Simulation summary

Within r²SCAN, a neutral iridium monovacancy (site 1 of 4) in Cr2Ir9Ni [P4/mmm, no. 123] (48-atom cell, μi = μi(pure element)) (remark: doubtful) is found to have an E_form of 2.2 eV. Within PBEsol, a neutral lead monovacancy (site 3 of 4) in Pb8S4Se3Te [P-1, no. 2] (32-atom cell, μi = μi(pure element)) is found to have an E_form of 2.2 eV. A neutral tungsten-on-molybdenum antisite defect in Ta2WMo [Fm-3m, no. 225] (32-atom cell, μi = μi(pure element)) was studied in PET-OMat-S (machine-learned potential), where its E_form equals 0.2 eV. Within r²SCAN, the neutral oxygen interstitial in In5AlP5As [Cm, no. 8] (36-atom cell, μi = μi(pure element)) is found to have an E_form of -2.4 eV.